Computed values

Q: What does r2SCAN give for Sr3MgIn in Cmcm?
A: The imaginary part of the interband dielectric function at 0.5 eV is 83, the imaginary part of the interband dielectric function at 0.75 eV is 45, the imaginary part of the interband dielectric function at 1 eV is 27, the imaginary part of the interband dielectric function at 1.25 eV is 20, the imaginary part of the interband dielectric function at 1.5 eV is 15 and the imaginary part of the interband dielectric function at 2 eV is 7.3.

Q: What does r2SCAN give for tetragonal Ni₂IrPt in P4/mmm, no. 123?
A: The imaginary part of the interband dielectric function at 3 eV is 12 and the imaginary part of the interband dielectric function at 5 eV is 5.0.

Q: What does r2SCAN give for monoclinic Pd₅Sn in C2/m, no. 12?
A: The imaginary part of the interband dielectric function at 0.5 eV is 77, the imaginary part of the interband dielectric function at 0.75 eV is 60, the imaginary part of the interband dielectric function at 1 eV is 43, the imaginary part of the interband dielectric function at 1.25 eV is 34, the imaginary part of the interband dielectric function at 1.5 eV is 26 and the imaginary part of the interband dielectric function at 2 eV is 18.

Q: What does r2SCAN give for monoclinic Au₅Zn₂Al₂ in C2/m, no. 12?
A: The imaginary part of the interband dielectric function at 0.5 eV is 98, the imaginary part of the interband dielectric function at 0.75 eV is 80, the imaginary part of the interband dielectric function at 1 eV is 44, the imaginary part of the interband dielectric function at 1.25 eV is 30, the imaginary part of the interband dielectric function at 1.5 eV is 21 and the imaginary part of the interband dielectric function at 2 eV is 18.

Task: estimate the r2SCAN result for Sc2Ag2Ga3 in Cmcm.
Answer: imaginary part of the interband dielectric function at 3 eV 12 and imaginary part of the interband dielectric function at 5 eV 9.1

Q: What does r2SCAN give for MgAu4Zn3 in P4/mmm?
A: The imaginary part of the interband dielectric function at 0.5 eV is 41, the imaginary part of the interband dielectric function at 0.75 eV is 17, the imaginary part of the interband dielectric function at 1 eV is 22, the imaginary part of the interband dielectric function at 1.25 eV is 16, the imaginary part of the interband dielectric function at 1.5 eV is 11 and the imaginary part of the interband dielectric function at 2 eV is 15.

Task: estimate the r2SCAN result for orthorhombic TiPtCu in Cmcm, no. 63.
Answer: imaginary part of the interband dielectric function at 3 eV 22 and imaginary part of the interband dielectric function at 5 eV 9.5

Q: What does r2SCAN+U give for cubic PbVO₃?
A: The imaginary part of the interband dielectric function at 3 eV is 3.9 and the imaginary part of the interband dielectric function at 5 eV is 8.4.

Q: What does r2SCAN give for orthorhombic CaCu₆In₆ in Immm, no. 71?
A: The imaginary part of the interband dielectric function at 0.5 eV is 83, the imaginary part of the interband dielectric function at 0.75 eV is 62, the imaginary part of the interband dielectric function at 1 eV is 49, the imaginary part of the interband dielectric function at 1.25 eV is 33, the imaginary part of the interband dielectric function at 1.5 eV is 31 and the imaginary part of the interband dielectric function at 2 eV is 27.

Task: estimate the r2SCAN result for Ag4Zn3Ga4 in Pmmm.
Answer: imaginary part of the interband dielectric function at 3 eV 8.7 and imaginary part of the interband dielectric function at 5 eV 3.2

Q: What does r2SCAN give for orthorhombic Sc₃AlSi₂ in Immm, no. 71?
A: The imaginary part of the interband dielectric function at 0.5 eV is 25, the imaginary part of the interband dielectric function at 0.75 eV is 25, the imaginary part of the interband dielectric function at 1 eV is 24, the imaginary part of the interband dielectric function at 1.25 eV is 19, the imaginary part of the interband dielectric function at 1.5 eV is 25 and the imaginary part of the interband dielectric function at 2 eV is 15.

Q: What does r2SCAN give for rhombohedral YRu₃Si₇ in R3̄c, no. 167?
A: The imaginary part of the interband dielectric function at 3 eV is 17 and the imaginary part of the interband dielectric function at 5 eV is 15.

Task: estimate the r2SCAN+rVV10 result for trigonal Cs₃Ag₂SrBr₉ in P3̄m1, no. 164.
Answer: imaginary part of the interband dielectric function at 0.5 eV 21, imaginary part of the interband dielectric function at 0.75 eV 11, imaginary part of the interband dielectric function at 1 eV 4.9, imaginary part of the interband dielectric function at 1.25 eV 1.4, imaginary part of the interband dielectric function at 1.5 eV 1.5 and imaginary part of the interband dielectric function at 2 eV 2.5

Task: estimate the r2SCAN result for tetragonal SrPdAuGa₂ in P4/nmm, no. 129.
Answer: imaginary part of the interband dielectric function at 3 eV 4.1 and imaginary part of the interband dielectric function at 5 eV 4.8

Task: estimate the r2SCAN result for monoclinic Nb₃TeS in P2₁/m, no. 11.
Answer: imaginary part of the interband dielectric function at 3 eV 17 and imaginary part of the interband dielectric function at 5 eV 11

Task: estimate the r2SCAN result for monoclinic Pd₂CuAu₆ in C2/m, no. 12.
Answer: imaginary part of the interband dielectric function at 3 eV 8.8 and imaginary part of the interband dielectric function at 5 eV 5.0